We ran r2SCAN on oxygen on the arsenic sublattice at the As core of an undissociated 60° perfect dislocation in GaAs (gallium arsenide) (F4̄3m, No. 216) (Burgers vector 1/2⟨110⟩, line along ⟨110⟩, glide plane (111), core structure: glide set, with a 5/7 ring and a single period, one defect per 16.0 Å of line) and found that its distance between oxygen and its closest atom in the bulk, charge +1 is 2.01 Å and its Löwdin charge of O in the bulk, charge state +1 is -0.67 e.

When O_i at the ⟨100⟩ edge dislocation in Ta (tantalum) (Im3̄m, No. 229) (b = ⟨100⟩, line direction ⟨011⟩, slip plane (011), defect spacing of 9.3 Å along the line) is calculated with PBEsol, the O nearest-neighbour distance at the dislocation core is 2.03 Å, the Löwdin atomic charge of O at the dislocation core is -0.48 e, the distance r from the core center, most stable site is 2.3 Å and the excess Voronoi volume of its most stable site in the clean dislocation core is 11.1 %.

We ran r2SCAN on substitutional O on the C site at a perfect screw dislocation in SiC (silicon carbide) (F4̄3m, No. 216) (Burgers vector 1/2⟨110⟩, line along ⟨110⟩, core structure: glide set, reconstructed with a double period, one defect per 12.3 Å of line) and found that its distance between oxygen and its closest atom in the bulk, charge +2 is 2.00 Å and its Löwdin charge of O in the bulk, charge state +2 is -0.68 e.